Computed values

Ta2MoW2CrN6 (C2/m) by MS-B86bl (remark: doubtful: it includes the strain energy of another functional's geometry) => formation energy referenced to the C2/m phases of Ta$_2$Mo$_3$CrN$_6$ and Ta$_2$W$_3$CrN$_6$ 2.675 meV/atom